Compound & System & Theory & Remark & Result \\
\hline
gaseous Mo(NtBu)2(NMe2) & name: bis(tert-butylimido)(dimethylamido)molybdenum & G0W0@ωB97X-D3(BJ)//ωB97X-D3(BJ) & not checked against measurements & IE of occupied level 1, numbered from the top with degenerate levels merged 7.1 eV; IE of occupied level 2, numbered from the top with degenerate levels merged 8.3 eV; IE of occupied level 3, numbered from the top with degenerate levels merged 8.6 eV; IE of occupied level 4, numbered from the top with degenerate levels merged 9.6 eV; IE of occupied level 5, numbered from the top with degenerate levels merged 9.8 eV; IE of occupied level 6, numbered from the top with degenerate levels merged 9.9 eV \\
gaseous GaH3(NMe3) & name: trihydrido(trimethylamine)gallium & G0W0@ωB97X-D3(BJ)//ωB97X-D3(BJ) & - & IE of occupied level 1, numbered from the top with degenerate levels merged 10.0 eV \\
gaseous ZrF4(CO) & name: carbonyltetrafluorozirconium & G0W0@ωB97X-D3(BJ)//ωB97X-D3(BJ) & not checked against measurements & IE of occupied level 1, numbered from the top with degenerate levels merged 14.5 eV; IE of occupied level 2, numbered from the top with degenerate levels merged 14.9 eV; IE of occupied level 3, numbered from the top with degenerate levels merged 15.4 eV; IE of occupied level 4, numbered from the top with degenerate levels merged 16.0 eV; IE of occupied level 5, numbered from the top with degenerate levels merged 16.9 eV; IE of occupied level 6, numbered from the top with degenerate levels merged 18.2 eV \\
gaseous Sb(CF3)3 & name: tris(trifluoromethyl)antimony & G0W0@ωB97X-D3(BJ)//ωB97X-D3(BJ) & - & IE of occupied level 1, numbered from the top with degenerate levels merged 11.0 eV \\
gaseous GaH3(NHMe2) & name: (dimethylamine)trihydridogallium & G0W0@ωB97X-D3(BJ)//ωB97X-D3(BJ) & - & IE of occupied level 1, numbered from the top with degenerate levels merged 10.0 eV \\
gaseous GeMeBr3 & name: tribromo(methyl)germane & G0W0@ωB97X-D3(BJ)//ωB97X-D3(BJ) & - & IE of occupied level 1, numbered from the top with degenerate levels merged 10.8 eV; IE of occupied level 2, numbered from the top with degenerate levels merged 10.9 eV; IE of occupied level 3, numbered from the top with degenerate levels merged 11.4 eV; IE of occupied level 4, numbered from the top with degenerate levels merged 13.0 eV; IE of occupied level 5, numbered from the top with degenerate levels merged 15.4 eV; IE of occupied level 6, numbered from the top with degenerate levels merged 17.5 eV \\
gaseous Mg(allyl) & name: (allyl)magnesium & G0W0@ωB97X-D3(BJ)//ωB97X-D3(BJ) & not checked against measurements & IE of occupied level 1, numbered from the top with degenerate levels merged 7.0 eV; IE of occupied level 2, numbered from the top with degenerate levels merged 7.7 eV; IE of occupied level 3, numbered from the top with degenerate levels merged 11.7 eV; IE of occupied level 4, numbered from the top with degenerate levels merged 12.0 eV; IE of occupied level 5, numbered from the top with degenerate levels merged 12.8 eV; IE of occupied level 6, numbered from the top with degenerate levels merged 13.3 eV \\
gaseous BH2I & name: iodoborane & G0W0@ωB97X-D3(BJ)//ωB97X-D3(BJ) & - & IE of occupied level 1, numbered from the top with degenerate levels merged 10.0 eV; IE of occupied level 2, numbered from the top with degenerate levels merged 10.6 eV; IE of occupied level 3, numbered from the top with degenerate levels merged 12.3 eV; IE of occupied level 4, numbered from the top with degenerate levels merged 14.0 eV; IE of occupied level 5, numbered from the top with degenerate levels merged 17.4 eV \\
gaseous GaCl(NMe3) & name: chloro(trimethylamine)gallium & G0W0@ωB97X-D3(BJ)//ωB97X-D3(BJ) & - & IE of occupied level 1, numbered from the top with degenerate levels merged 8.4 eV \\
gaseous LaI3 & name: lanthanum triiodide & G0W0@ωB97X-D3(BJ)//ωB97X-D3(BJ) & not checked against measurements & IE of occupied level 1, numbered from the top with degenerate levels merged 9.8 eV; IE of occupied level 2, numbered from the top with degenerate levels merged 9.9 eV; IE of occupied level 3, numbered from the top with degenerate levels merged 10.1 eV; IE of occupied level 4, numbered from the top with degenerate levels merged 10.6 eV; IE of occupied level 5, numbered from the top with degenerate levels merged 10.9 eV; IE of occupied level 6, numbered from the top with degenerate levels merged 20.2 eV \\
gaseous Ta(NtBu)Cl & name: (tert-butylimido)chlorotantalum & G0W0@ωB97X-D3(BJ)//ωB97X-D3(BJ) & not checked against measurements; spin-contaminated & IE of occupied level 1, numbered from the top with degenerate levels merged 7.3 eV; IE of occupied level 2, numbered from the top with degenerate levels merged 9.8 eV; IE of occupied level 3, numbered from the top with degenerate levels merged 12.0 eV; IE of occupied level 4, numbered from the top with degenerate levels merged 12.1 eV; IE of occupied level 5, numbered from the top with degenerate levels merged 12.3 eV; IE of occupied level 6, numbered from the top with degenerate levels merged 12.7 eV \\
gaseous ICl3 & name: iodine trichloride & G0W0@ωB97X-D3(BJ)//ωB97X-D3(BJ) & - & IE of occupied level 1, numbered from the top with degenerate levels merged 10.4 eV; IE of occupied level 2, numbered from the top with degenerate levels merged 11.0 eV; IE of occupied level 3, numbered from the top with degenerate levels merged 11.4 eV; IE of occupied level 4, numbered from the top with degenerate levels merged 11.7 eV; IE of occupied level 5, numbered from the top with degenerate levels merged 12.4 eV; IE of occupied level 6, numbered from the top with degenerate levels merged 13.3 eV \\
gaseous IrCp(PH3) & name: (cyclopentadienyl)(phosphine)iridium & G0W0@ωB97X-D3(BJ)//ωB97X-D3(BJ) & not checked against measurements & IE of occupied level 1, numbered from the top with degenerate levels merged 6.5 eV; IE of occupied level 2, numbered from the top with degenerate levels merged 6.5 eV; IE of occupied level 3, numbered from the top with degenerate levels merged 7.2 eV; IE of occupied level 4, numbered from the top with degenerate levels merged 7.4 eV; IE of occupied level 5, numbered from the top with degenerate levels merged 8.0 eV; IE of occupied level 6, numbered from the top with degenerate levels merged 8.2 eV \\
gaseous Mo(dmae) & name: (2-dimethylaminoethoxo)molybdenum & G0W0@ωB97X-D3(BJ)//ωB97X-D3(BJ) & not checked against measurements & IE of occupied level 1, numbered from the top with degenerate levels merged 5.8 eV; IE of occupied level 2, numbered from the top with degenerate levels merged 7.0 eV; IE of occupied level 3, numbered from the top with degenerate levels merged 7.4 eV; IE of occupied level 4, numbered from the top with degenerate levels merged 7.8 eV; IE of occupied level 5, numbered from the top with degenerate levels merged 9.6 eV; IE of occupied level 6, numbered from the top with degenerate levels merged 10.0 eV \\
gaseous HfCpF3 & name: (cyclopentadienyl)trifluorohafnium & G0W0@ωB97X-D3(BJ)//ωB97X-D3(BJ) & not checked against measurements & IE of occupied level 1, numbered from the top with degenerate levels merged 10.0 eV; IE of occupied level 2, numbered from the top with degenerate levels merged 14.1 eV; IE of occupied level 3, numbered from the top with degenerate levels merged 14.2 eV; IE of occupied level 4, numbered from the top with degenerate levels merged 14.5 eV; IE of occupied level 5, numbered from the top with degenerate levels merged 14.7 eV; IE of occupied level 6, numbered from the top with degenerate levels merged 15.0 eV \\
gaseous GaCl3(py) & name: trichloro(pyridine)gallium & G0W0@ωB97X-D3(BJ)//ωB97X-D3(BJ) & - & IE of occupied level 1, numbered from the top with degenerate levels merged 10.9 eV \\
gaseous BHMeCl & name: chloro(methyl)borane & G0W0@ωB97X-D3(BJ)//ωB97X-D3(BJ) & - & IE of occupied level 1, numbered from the top with degenerate levels merged 11.3 eV; IE of occupied level 2, numbered from the top with degenerate levels merged 12.5 eV; IE of occupied level 3, numbered from the top with degenerate levels merged 13.2 eV; IE of occupied level 4, numbered from the top with degenerate levels merged 13.6 eV; IE of occupied level 5, numbered from the top with degenerate levels merged 14.7 eV; IE of occupied level 6, numbered from the top with degenerate levels merged 15.4 eV \\
gaseous GaBr3(CO) & name: tribromo(carbonyl)gallium & G0W0@ωB97X-D3(BJ)//ωB97X-D3(BJ) & - & IE of occupied level 1, numbered from the top with degenerate levels merged 10.7 eV \\
gaseous 4-FC6H4NH2 & name: 4-fluoroaniline & G0W0@ωB97X-D3(BJ)//ωB97X-D3(BJ) & - & IE of occupied level 1, numbered from the top with degenerate levels merged 8.0 eV; IE of occupied level 2, numbered from the top with degenerate levels merged 9.5 eV; IE of occupied level 3, numbered from the top with degenerate levels merged 11.2 eV; IE of occupied level 4, numbered from the top with degenerate levels merged 12.4 eV; IE of occupied level 5, numbered from the top with degenerate levels merged 13.3 eV; IE of occupied level 6, numbered from the top with degenerate levels merged 13.9 eV \\
gaseous CFBr & name: bromofluoromethylene & G0W0@ωB97X-D3(BJ)//ωB97X-D3(BJ) & - & IE of occupied level 1, numbered from the top with degenerate levels merged 10.6 eV; IE of occupied level 2, numbered from the top with degenerate levels merged 11.9 eV; IE of occupied level 3, numbered from the top with degenerate levels merged 12.0 eV; IE of occupied level 4, numbered from the top with degenerate levels merged 16.5 eV; IE of occupied level 5, numbered from the top with degenerate levels merged 18.5 eV \\
gaseous AlMe(OSiMe3) & name: methyl(trimethylsiloxo)aluminium & G0W0@ωB97X-D3(BJ)//ωB97X-D3(BJ) & not checked against measurements & IE of occupied level 1, numbered from the top with degenerate levels merged 7.5 eV; IE of occupied level 2, numbered from the top with degenerate levels merged 10.5 eV; IE of occupied level 3, numbered from the top with degenerate levels merged 11.0 eV; IE of occupied level 4, numbered from the top with degenerate levels merged 11.7 eV; IE of occupied level 5, numbered from the top with degenerate levels merged 12.3 eV; IE of occupied level 6, numbered from the top with degenerate levels merged 13.5 eV \\
gaseous SiF2I & name: difluoroiodosilyl radical & G0W0@ωB97X-D3(BJ)//ωB97X-D3(BJ) & not checked against measurements & IE of occupied level 1, numbered from the top with degenerate levels merged 9.5 eV; IE of occupied level 2, numbered from the top with degenerate levels merged 10.7 eV; IE of occupied level 3, numbered from the top with degenerate levels merged 10.9 eV; IE of occupied level 4, numbered from the top with degenerate levels merged 13.1 eV; IE of occupied level 5, numbered from the top with degenerate levels merged 13.8 eV; IE of occupied level 6, numbered from the top with degenerate levels merged 16.0 eV \\
gaseous AlMeF2 & name: difluoro(methyl)aluminium & G0W0@ωB97X-D3(BJ)//ωB97X-D3(BJ) & - & IE of occupied level 1, numbered from the top with degenerate levels merged 12.1 eV \\
gaseous Sn(SH)2 & name: bis(sulfanyl)tin & G0W0@ωB97X-D3(BJ)//ωB97X-D3(BJ) & - & IE of occupied level 1, numbered from the top with degenerate levels merged 9.1 eV \\
gaseous Ag(O2CH) & name: (formato)silver & G0W0@ωB97X-D3(BJ)//ωB97X-D3(BJ) & not checked against measurements & IE of occupied level 1, numbered from the top with degenerate levels merged 9.8 eV; IE of occupied level 2, numbered from the top with degenerate levels merged 10.4 eV; IE of occupied level 3, numbered from the top with degenerate levels merged 10.6 eV; IE of occupied level 4, numbered from the top with degenerate levels merged 12.9 eV; IE of occupied level 5, numbered from the top with degenerate levels merged 13.2 eV; IE of occupied level 6, numbered from the top with degenerate levels merged 14.4 eV \\
gaseous BOBr & name: bromooxoboron & G0W0@ωB97X-D3(BJ)//ωB97X-D3(BJ) & - & IE of occupied level 1, numbered from the top with degenerate levels merged 12.3 eV; IE of occupied level 2, numbered from the top with degenerate levels merged 14.0 eV; IE of occupied level 3, numbered from the top with degenerate levels merged 15.0 eV; IE of occupied level 4, numbered from the top with degenerate levels merged 16.5 eV \\
gaseous GaMe & name: methylgallium & G0W0@ωB97X-D3(BJ)//ωB97X-D3(BJ) & - & IE of occupied level 1, numbered from the top with degenerate levels merged 7.9 eV \\
gaseous ICl2 & name: iodine dichloride & G0W0@ωB97X-D3(BJ)//ωB97X-D3(BJ) & not checked against measurements & IE of occupied level 1, numbered from the top with degenerate levels merged 10.3 eV; IE of occupied level 2, numbered from the top with degenerate levels merged 10.3 eV; IE of occupied level 3, numbered from the top with degenerate levels merged 10.5 eV; IE of occupied level 4, numbered from the top with degenerate levels merged 11.6 eV; IE of occupied level 5, numbered from the top with degenerate levels merged 12.1 eV; IE of occupied level 6, numbered from the top with degenerate levels merged 12.3 eV \\
gaseous AlCl2(OH2) & name: aquadichloroaluminium & G0W0@ωB97X-D3(BJ)//ωB97X-D3(BJ) & not checked against measurements & IE of occupied level 1, numbered from the top with degenerate levels merged 8.0 eV; IE of occupied level 2, numbered from the top with degenerate levels merged 11.4 eV; IE of occupied level 3, numbered from the top with degenerate levels merged 11.8 eV; IE of occupied level 4, numbered from the top with degenerate levels merged 11.9 eV; IE of occupied level 5, numbered from the top with degenerate levels merged 12.1 eV; IE of occupied level 6, numbered from the top with degenerate levels merged 12.8 eV \\
gaseous BaMe2 & name: dimethylbarium & G0W0@ωB97X-D3(BJ)//ωB97X-D3(BJ) & - & IE of occupied level 1, numbered from the top with degenerate levels merged 6.7 eV \\
gaseous BMeF2 & name: difluoro(methyl)borane & G0W0@ωB97X-D3(BJ)//ωB97X-D3(BJ) & - & IE of occupied level 1, numbered from the top with degenerate levels merged 13.4 eV; IE of occupied level 2, numbered from the top with degenerate levels merged 14.7 eV; IE of occupied level 3, numbered from the top with degenerate levels merged 14.8 eV; IE of occupied level 4, numbered from the top with degenerate levels merged 15.7 eV; IE of occupied level 5, numbered from the top with degenerate levels merged 15.9 eV; IE of occupied level 6, numbered from the top with degenerate levels merged 17.4 eV \\
gaseous Si(nPr)F3 & name: trifluoro(propyl)silane & G0W0@ωB97X-D3(BJ)//ωB97X-D3(BJ) & - & IE of occupied level 1, numbered from the top with degenerate levels merged 12.1 eV; IE of occupied level 2, numbered from the top with degenerate levels merged 12.8 eV; IE of occupied level 3, numbered from the top with degenerate levels merged 12.9 eV; IE of occupied level 4, numbered from the top with degenerate levels merged 14.3 eV; IE of occupied level 5, numbered from the top with degenerate levels merged 14.4 eV; IE of occupied level 6, numbered from the top with degenerate levels merged 15.3 eV \\